When Ba2PdGe in R3m is calculated with PET-MAD-S 1.6 (machine-learned potential), the ΔHf is -0.66 eV/atom.
When Al1 C3 Mo2 Nb2 in P6_3/mmc is calculated with HSE06, the ΔHf is -0.47 eV/atom.
When Cu3 Ni1 Ti12 in I4/mmm is calculated with HSE06 (remark: doubtful: it includes the strain energy of another functional's geometry), the ΔHf is -0.05 eV/atom.
We ran PET-OMAD-S (machine-learned potential) on N2 Sc1 Zr1 in R-3m and found that its ΔHf is -2.08 eV/atom.
We ran MACE-MPA-0 (machine-learned potential) on Ag6 Cu1 Pt7 in Amm2 and found that its ΔHf is -0.02 eV/atom.
We ran PBEsol+D3 on Hg2 S1 Se1 in P2_1/m (remark: doubtful: it includes the strain energy of another functional's geometry) and found that its ΔHf is -0.17 eV/atom.
We ran r2SCAN on Al2 Ge2 O8 Sr1 in P-3 and found that its ΔHf is -2.71 eV/atom.
When La2YIn3Se6 in C2/m is calculated with PBEsol, the ΔHf is -1.30 eV/atom.
We ran GAM on Ba2SrAl2As4 in C2/m (remark: doubtful: it includes the strain energy of another functional's geometry) and found that its ΔHf is -0.40 eV/atom.
When O4 V1 W1 in Pbcn is calculated with HSE06 (remark: not the ground state; doubtful: it includes the strain energy of another functional's geometry), the ΔHf is -2.27 eV/atom.
We ran LDA on Bi2 Ca1 Rh1 in P4/nmm (remark: doubtful: it includes the strain energy of another functional's geometry) and found that its ΔHf is -0.51 eV/atom.
When Lu1 P5 Y4 in I4/m is calculated with MACE-MPA-0 (machine-learned potential), the ΔHf is -1.63 eV/atom.
We ran PET-MAD-S 1.6+D3(BJ) (machine-learned potential) on Al2 Ga1 In2 N7 Sc2 in Cm and found that its ΔHf is -1.03 eV/atom.
When C1 N2 Ti9 Zn3 in P-3m1 is calculated with r²SCAN+D3(BJ), the ΔHf is -0.88 eV/atom.
We ran vdW-DF-cx on Ru1 Sn1 Ti1 V1 in F-43m (remark: doubtful: it includes the strain energy of another functional's geometry) and found that its ΔHf is -0.31 eV/atom.
When Cd1 Hg1 Mg2 Se4 in I-4 is calculated with WC, the ΔHf is -0.83 eV/atom.
We ran rev-vdW-DF2 on Hf1 Pt1 Se3 Te1 in C2/m and found that its ΔHf is -0.72 eV/atom.
We ran r2SCAN on As3 Be2 Ge2 P1 in C2 and found that its ΔHf is -0.27 eV/atom.
When Sn1 Te2 in R-3m is calculated with HSE06+D3(BJ) (remark: doubtful: it includes the strain energy of another functional's geometry), the ΔHf is -0.11 eV/atom.
We ran PBEsol on Ti3CuGa3 in C2/m and found that its ΔHf is -0.40 eV/atom.
We ran HSE06 on CaPtCuGa2 in P4/nmm (remark: doubtful: it includes the strain energy of another functional's geometry) and found that its ΔHf is -0.66 eV/atom.
We ran r2SCAN on Cl1 Er1 O3 Se1 in Pnma (remark: doubtful: it includes the strain energy of another functional's geometry) and found that its ΔHf is -2.27 eV/atom.
We ran LAK on Cl6 Li1 Na1 Pb2 in R3 (remark: doubtful: it includes the strain energy of another functional's geometry) and found that its ΔHf is -1.78 eV/atom.
When Ta1 W7 in Pm-3 is calculated with HSE06, the ΔHf is 0.14 eV/atom.
We ran MACE-MPA-0 (machine-learned potential) on LiMnZrS4 in Imma and found that its ΔHf is -1.15 eV/atom.
When SrMg6Al2 in P4/mmm is calculated with PBEsol, the ΔHf is -0.07 eV/atom.
We ran HSE06 on Ba2 Li3 N4 Ta1 in C2/c and found that its ΔHf is -0.94 eV/atom.
We ran LDA on Br6 Ca1 Sn2 in C2/m (remark: doubtful: it includes the strain energy of another functional's geometry) and found that its ΔHf is -1.45 eV/atom.
We ran PBEsol on Y2O2Cl5 in Cmmm and found that its ΔHf is -1.62 eV/atom.
When Au1 Sn4 in I4_1/a is calculated with MACE-MPA-0 (machine-learned potential), the ΔHf is -0.06 eV/atom. Experimentally, Au1 Sn4 (η, Aea2) has a formation enthalpy of -38.7 kJ/mol, or -0.0802 eV/atom (273 K).
We ran PET-MAD-S 1.6 (machine-learned potential) on Au1 Ba1 Sc1 Se3 in P2_1/m and found that its ΔHf is -1.64 eV/atom.
We ran SevenNet-0 (machine-learned potential) on Ag1 Cu3 Mo2 Te8 in F222 (remark: doubtful: it includes the strain energy of another functional's geometry) and found that its ΔHf is -0.10 eV/atom.